DFT results

HSE06 on r2SCAN geometries run on amorphous mixed oxide of indium, gallium and zinc in the atomic proportions 1:3:2, O atom (bonded to 2 Ga and 2 Zn; 3.51 Å from the defect) at interstitial H (charge -1; as H on metal; nearest metals Ga at 1.6 Å, Zn at 2.3 Å, Zn at 2.4 Å, Ga at 2.7 Å and Zn at 3.1 Å) (remark: such values missed their lab check; a learned potential made the glass; usually not the lowest form at this charge) finished: quadrupole coupling C_Q of ¹⁷O = 3.56 MHz